La8AuZn2 (C2/m) was studied in HSE06 hybrid DFT, where its calculated bandgap equals 0.00 eV.
Within HSE06 hybrid DFT, ThRh2B2C (I4/mmm) is found to have a calculated bandgap of 0.00 eV.
Within HSE06 hybrid DFT, NaLiMnBr2Cl2 (Pm) is found to have a calculated bandgap of 4.71 eV.
Within HSE06 hybrid DFT, the (001) facet of CaCu2In (Pmma) (7.2 Å slab) is found to have a calculated bandgap of 0.00 eV.
Within MN15, MgZn2CdSSeTe2 (P1) is found to have a calculated bandgap of 3.24 eV.
The (001) facet of NaH (Fm-3m) (9.6 Å slab) was studied in HSE06@PBE, where its calculated bandgap equals 4.04 eV.
The (100) surface of LaPdCuSn2 (P4/nmm) (4.5 Å film) was studied in HISS, where its calculated bandgap equals 0.00 eV.
Within DFT-LDA, the (001) facet of SrHN (Cmcm) (13.6 Å slab) is found to have a calculated bandgap of 1.19 eV.
The (11-20) facet of AuAg4In (P3m1) (7.4 Å slab) was studied in HSE06 hybrid DFT, where its calculated bandgap equals 0.00 eV.
The (11-20) facet of Na3LaCl6 (R-3) (10.5 Å slab) was studied in PBEsol+D3(BJ), where its calculated bandgap equals 3.72 eV.
Pd8AuSn2 (C2/m) was studied in r²SCAN+rVV10, where its calculated bandgap equals 0.00 eV.
Within HSE06 hybrid DFT, Mg2ScPd (F-43m) is found to have a calculated bandgap of 0.00 eV.
Within HSEsol, MgPdGa (Pnma) is found to have a calculated bandgap of 0.00 eV.
Within HSE06 hybrid DFT, the (010) facet of TlSbO4 (Cmmm) (10.8 Å slab) is found to have a calculated bandgap of 1.50 eV.
The (010) surface of BaV2O6 (C2/m) (5.6 Å film) was studied in HISS, where its calculated bandgap equals 5.42 eV.
A thin (010)-oriented layer of Y6C2NTe3 (film thickness ca. 11 Å, Miller–Bravais indices {11-20} in the hexagonal parent, Se substitution at the outermost Te positions) was studied in HSE06 hybrid DFT, where its calculated bandgap equals 0.00 eV.